First-principles data

Task: estimate the r2SCAN result for YAu$_2$Al$_3$ (C2/m, monoclinic).
Answer: imaginary dielectric function ε$_2$ (interband only) at 0.5 eV 84, imaginary dielectric function ε$_2$ (interband only) at 0.75 eV 53, imaginary dielectric function ε$_2$ (interband only) at 1 eV 41, imaginary dielectric function ε$_2$ (interband only) at 1.25 eV 27, imaginary dielectric function ε$_2$ (interband only) at 1.5 eV 20 and imaginary dielectric function ε$_2$ (interband only) at 2 eV 17